Calculated properties

Formula, Space group, Theory, Remark, Bulk modulus divided by modulus of rigidity, Longitudinal wave velocity [km s⁻¹], Transverse speed of sound [km s⁻¹], Average elastic wave velocity v_m [km s⁻¹], Debye characteristic temperature [K], "κ_ph,min [W/mK]"
NaBaScSi2O7, P21/m, r2SCAN, -, 2.04, 6.42, 3.50, 3.90, 489, 1.3
tetragonal Al1 Ca2 Cu3 Zn4, P-4m2, r2SCAN, "metallic, and in good metals electrons carry most of the heat", 4.29, 4.07, 1.72, 1.94, 222, 0.61
denningite-type CuMnTe4O10, -, r²SCAN+U, -, 1.85, 4.20, 2.35, 2.62, 313, 0.80
rhombohedral Rh1 V3 Zr2, R-3m, r2SCAN, "metallic, and in good metals electrons carry most of the heat", 2.78, 5.90, 2.91, 3.27, 382, 1.0
Y4MgRu3, P4/mmm, r2SCAN, "metallic, and in good metals electrons carry most of the heat", 2.22, 4.70, 2.49, 2.78, 300, 0.71
orthorhombic Ba1 Dy1 Fe2 O5, Pmma, r²SCAN+U, -, 2.25, 5.70, 3.01, 3.37, 426, 1.2
Y3NiAl3Sn2, P-62m, r2SCAN, "metallic, and in good metals electrons carry most of the heat", 1.61, 5.13, 2.99, 3.32, 355, 0.80
tetragonal Sn1 Sr4 Te5, I4/mmm, r²SCAN+rVV10, -, 1.65, 3.68, 2.13, 2.36, 213, 0.40
orthorhombic Fe6 Ga6 Tm1, Immm, r2SCAN, "metallic, and in good metals electrons carry most of the heat", 1.79, 5.21, 2.95, 3.28, 404, 1.1
monoclinic Ge4 La3 Ru2, C2/m, r2SCAN, "metallic, and in good metals electrons carry most of the heat", 2.22, 4.38, 2.32, 2.60, 274, 0.63
cubic B1 Bi2 Pd6, Fm-3m, r2SCAN, "metallic, and in good metals electrons carry most of the heat", 6.75, 3.64, 1.28, 1.46, 170, 0.53
monoclinic Ca1 Co1 Y2, C2/m, r2SCAN, "metallic, and in good metals electrons carry most of the heat", 1.84, 3.86, 2.17, 2.41, 233, 0.48
tetragonal Cr1 Ru1 Zn1, I4mm, r2SCAN, "metallic, and in good metals electrons carry most of the heat", 1.96, 5.63, 3.10, 3.46, 433, 1.2
C9H8ClCoN3O3, Cc, r²SCAN+rVV10, -, 2.46, 4.63, 2.38, 2.66, 358, 1.1
monoclinic Mo3 Si4 U2, P21/c, r2SCAN, "metallic, and in good metals electrons carry most of the heat", 1.75, 5.48, 3.12, 3.47, 403, 0.99
monoclinic Ag9 Ba1 Zn3, C2/m, r2SCAN, "metallic, and in good metals electrons carry most of the heat", 3.55, 3.45, 1.56, 1.76, 197, 0.52
orthorhombic Cd1 Pb1 Rb2, Cmcm, r2SCAN, -, 1.96, 2.11, 1.16, 1.29, 110, 0.20
triclinic Cr1 Ta2 Te6, P-1, r²SCAN+rVV10, "metallic, and in good metals electrons carry most of the heat", 1.53, 2.56, 1.51, 1.67, 164, 0.34
tetragonal Ba1 Bi1 F1 Mg1, P4/nmm, r²SCAN+rVV10, -, 1.64, 3.51, 2.04, 2.26, 226, 0.48
trigonal Al2 F9 Sc1, P-3m1, r2SCAN, -, 1.90, 8.50, 4.73, 5.27, 666, 1.8
monoclinic F6 Gd1 K3, P21/c, r2SCAN, -, 2.48, 3.86, 1.98, 2.21, 248, 0.61
monoclinic C2 N1 Ti8, C2/m, r2SCAN, "metallic, and in good metals electrons carry most of the heat", 1.79, 7.84, 4.43, 4.93, 611, 1.6
triclinic Bi1 F10 Nb1, P-1, r²SCAN+rVV10, -, 1.36, 2.64, 1.61, 1.78, 216, 0.54
tetragonal Hf1 Sn2 Ta2 Zr1, I4mm, r2SCAN, "metallic, and in good metals electrons carry most of the heat", 3.24, 4.15, 1.94, 2.18, 236, 0.59
Sc5Se5S2, C2/m, r2SCAN, "metallic, and in good metals electrons carry most of the heat", 1.92, 5.52, 3.06, 3.41, 366, 0.84
orthorhombic Ga1 Sc3 Zn1, Cmcm, r2SCAN, "metallic, and in good metals electrons carry most of the heat", 1.61, 5.56, 3.24, 3.60, 395, 0.91
triclinic O10 Si3 Sr1 Y2, P-1, r2SCAN, -, 1.95, 6.34, 3.50, 3.90, 496, 1.4
monoclinic Bi5 O12 Rh2, C2/m, r2SCAN, "metallic, and in good metals electrons carry most of the heat", 2.65, 4.83, 2.42, 2.71, 334, 0.92
cubic Co1 Cr1 Mn1 Si1, F-43m, r2SCAN, "metallic, and in good metals electrons carry most of the heat", 1.55, 6.27, 3.69, 4.09, 537, 1.5
Zr2FeRu, P4/mmm, r2SCAN, "metallic, and in good metals electrons carry most of the heat", 2.13, 5.58, 3.00, 3.34, 389, 0.98
rhombohedral F1 Ge1 Sr1, R-3m, r2SCAN, -, 1.57, 4.83, 2.83, 3.14, 340, 0.77
wurtzite-derived Mg2PN3, -, r2SCAN, -, 1.72, 9.60, 5.50, 6.11, 823, 2.3